DFT results

formula & symmetry & case & functional & remark & result \\
\hline
Ga$_{3}$AlB$_{4}$N$_{8}$ & P3m1 & Si$_{B}$ defect (site 2 of 4), with 25% silicon & DD-RSH-CAM & doubtful: the moment doesn't fit the electron count, so bands are partly filled on this k-mesh & calculated largest energy gap near the Fermi level 2.721 eV; calculated occupied-unoccupied gap 0.000 eV; cell spin magnetic moment 0.667 Bohr magnetons; largest on-site spin moment 0.080 Bohr magnetons \\
CaRuB & P4/nmm & - & PBEsol & - & electronic density of states near the Fermi level (within about 0.4 eV) 0.601 states/eV per atom \\
Mo$_{2}$RhNi & I4/mmm & (100) surface plane, slab thickness = 3.7 Å & rMS-RPBEl & - & electronic density of states near the Fermi level (within about 0.2 eV) 1.113 states/eV per atom \\
LiFeAl$_{2}$O$_{6}$ & C2/m & (010) surface plane, slab thickness = 12.6 Å & r2SCAN & not the ground state & conduction band minimum below the vacuum level 5.4 eV \\
Zr2Ge & I4/mcm & - & HSE06 & - & electronic density of states near the Fermi level (within about 0.2 eV) 0.338 states/eV per atom \\
Sc$_{2}$TaV$_{5}$Ru$_{8}$ & I4/mmm & - & PBEsol & - & aggregate compressional wave velocity V$_{P}$ 6.146 km s⁻¹; transverse elastic wave velocity in the polycrystal 3.170 km s⁻¹; elastic Debye temperature θ$_{D}$ 438.2 K \\
GdTaO4 & P2/c & Te substituting for Ta, 1 in 4 & PBEsol & - & a-axis lattice constant 5.166 Å; lattice constant b 5.483 Å; unit-cell parameter c 5.383 Å; ⟨d⟩ from the doped site to its 6 NNs 2.088 Å; atomic volume change ΔΩ/Ω$_{0}$ 1.198 % \\
Ge$_{2}$VF$_{8}$ & C2/m & - & DD-RSH-CAM & doubtful & calculated largest energy gap near the Fermi level 4.505 eV \\
BaMo$_{2}$F$_{8}$ & Immm & (010) surface plane, slab thickness = 8.3 Å & PBEsol & not the ground state & conduction band minimum below the vacuum level 3.8 eV \\
VFe$_{2}$Pt$_{3}$ & - & (110) surface slab, approximately 8 Å in thickness, {110}-oriented in the parent tetragonal frame, osmium in place of the outermost iron & PBEsol+DMFT & - & calculated VBM–CBM gap 0.0 eV \\
Ba$_{2}$PdAu$_{3}$Zn$_{4}$ & P$\bar{4}$m2 & - & r²SCAN+SOC & - & electronic density of states near the Fermi level (within about 0.4 eV) 0.437 states/eV per atom \\
Mg2C3 & C2/m & - & HSE06 & - & calculated largest energy gap near the Fermi level 2.357 eV; calculated occupied-unoccupied gap 2.357 eV \\
NaMnCl$_{3}$ & R$\bar{3}$ & (10$\bar{1}$1) surface plane, slab thickness = 16.2 Å & r²SCAN+rVV10 & doubtful: it includes the strain energy of another functional's geometry & surface energy per unit area 0.4 J m-2 \\
MnNi$_{4}$Ge & C2/m & (100) surface plane, slab thickness = 3.7 Å & r2SCAN & - & net magnetization 1.0 μB/atom \\
La$_{2}$IrGe & - & (100) surface slab, thickness: approx. 11 Å, indexing: ordered cell & rVV10 & - & electronic density of states near the Fermi level (within about 0.2 eV) 0.853 states/eV per atom \\
RuNi$_{3}$Si$_{4}$ & R3 & - & HSE06 & - & electronic density of states near the Fermi level (within about 0.4 eV) 0.215 states/eV per atom \\
MgY$_{3}$Pd$_{2}$CuAl$_{2}$ & Amm2 & (110) surface plane, slab thickness = 7.5 Å & r2SCAN & - & electronic density of states near the Fermi level (within about 0.2 eV) 0.631 states/eV per atom \\
Bi$_{3}$S$_{4}$ & C2/m & - & rev-vdW-DF2 & - & average volume per atom 26 Å³ per atom \\
MgCu2 & P63/mmc & (10-10) surface, 12.8 Å film & r2SCAN & - & surface energy per unit area 1.3 J m-2 \\
MnCoSn$_{4}$ & I422 & (100) surface plane, slab thickness = 6.4 Å & MACE-MPA-0 (machine-learned potential) & - & surface energy per unit area 0.7 J m-2 \\
In$_{3}$AlP$_{3}$As & Cm & V$_{In}^{0}$ defect (site 2 of 2), cell size N$_{atoms}$ = 32 & HSE06 & - & calculated occupied-unoccupied gap 0.000 eV \\
Pb$_{3}$Sn$_{3}$SSe$_{5}$ & P3m1 & Sn$_{Se}^{0}$ defect (site 2 of 5), vs. pure elements, 36 atoms/cell & r²SCAN+SOC & doubtful: it includes the strain energy of another functional's geometry & E$_{form}$ 2.3 eV \\
Sr$_{2}$PtPd$_{3}$Ga$_{4}$ & P$\bar{4}$m2 & Pb$_{Ga}$ defect (site 1 of 3), 1 of 16 replaced & PBEsol & - & electronic density of states near the Fermi level (within about 0.4 eV) 0.510 states/eV per atom \\
In5PAs3Sb & Imm2 & (100) surface, 8.7 Å film & HSEsol & - & calculated VBM–CBM gap 1.2 eV \\
Ta$_{6}$CuPd$_{3}$ & Amm2 & - & PET-MAD-S 1.6 (machine-learned potential) & - & average volume per atom 16 Å³ per atom \\
Ga5P2As2Sb & C2 & In substituting for Ga (next to 2 As and 2 P), 1 in 15 & PBEsol+D3 & - & calculated largest energy gap near the Fermi level 0.722 eV; calculated occupied-unoccupied gap 0.722 eV \\
Ca$_{2}$Bi$_{2}$Se$_{5}$ & P$\bar{3}$m1 & - & HSE06+D3(BJ) & - & calculated largest energy gap near the Fermi level 1.464 eV; calculated occupied-unoccupied gap 1.464 eV \\
ScAu$_{2}$Si & Cmcm & (001) surface plane, slab thickness = 13.9 Å & r2SCAN & - & surface energy per unit area 1.4 J m-2 \\
Zn$_{5}$S$_{2}$SeTe$_{2}$ & I$\bar{4}$m2 & - & HISS & - & effective mass of electrons 0.17 m_e \\
LaZnGa3 & P-1 & - & r²SCAN+SOC & - & electronic density of states near the Fermi level (within about 0.4 eV) 0.298 states/eV per atom \\
ZrNb$_{2}$C$_{3}$ & Immm & N$_{i}^{0}$ defect, vs. pure elements, 30 atoms/cell & PBEsol & - & E$_{form}$ 3.1 eV \\
MgRh$_{2}$PdB & P2/m & Au$_{Pd}$ defect, 1 of 6 replaced & HSE12s & - & electronic density of states near the Fermi level (within about 0.4 eV) 0.582 states/eV per atom \\